Simulation summary

Cr₃Fe₂Ag₄Li₃O₁₆ in #8; r2SCAN+U; cell volume per atom 11.7 A^3/atom
Sc₄Nd₃CaTe₈ in #166; r²SCAN; formation enthalpy -1.48 eV/atom
Sn₄MgTe₅ in #87, (001)-oriented surface; r2SCAN+rVV10; ionization potential (IP) 4.42 eV
Zn2SnSi2As2Se in P-4m2; HSE06 (remark: without spin-orbit coupling); calculated bandgap 0.08 eV
SnAl₄BaTe₈ in #5; r²SCAN; calculated bandgap 1.89 eV
BeP₂ in #33; r²SCAN; calculated bandgap 1.52 eV
BeCo₃Si₄ in #166; PBEsol; formation enthalpy -0.54 eV/atom
GaLi₂C₃ in #164, (0001)-oriented surface; r²SCAN (remark: perhaps lowered by a distortion); surface formation energy 0.29 J/m²